We ran HSEsol on a (001) film of Au5Ag6Ga (about 12 Å thick ({110} on the underlying tetragonal axes)) (remark: doubtful) and found that its DOS near EF (about ±0.2 eV) is 0.283 states/eV per atom.

We ran HSEsol on the (110) surface of Y8FeGa2 (C2/m) (14.3 Å film) and found that its DOS near EF (about ±0.2 eV) is 0.767 states/eV per atom.

When a (010)-cut slab of Sr2PtI (about 9 Å thick (on the ordered crystal's own axes)) is calculated with DFT-PBEsol, the DOS near EF (about ±0.2 eV) is 0.458 states/eV per atom.

We ran DFT-r2SCAN on the Pd3CuGa2(110) surface (No. 123) (4.4 Å film) and found that its DOS near EF (about ±0.2 eV) is 0.414 states/eV per atom.

When IrNiSn4 (No. 123) is calculated with r²SCAN+rVV10, the DOS near EF (about ±0.2 eV) is 0.280 states/eV per atom.

When a (11-20)-cut slab of TiRhGe (about 9 Å thick (on the ordered crystal's own axes), with Ir for the outermost Rh) is calculated with DFT-r2SCAN, the DOS near EF (about ±0.2 eV) is 0.738 states/eV per atom.

When the (010) surface of SnHgS2 (P-1) (10.4 Å film) is calculated with r²SCAN+SOC, the DOS near EF (about ±0.2 eV) is 0.381 states/eV per atom.

When La6Ru2Zn (No. 12) is calculated with DFT-HSE06, the DOS near EF (about ±0.2 eV) is 0.819 states/eV per atom.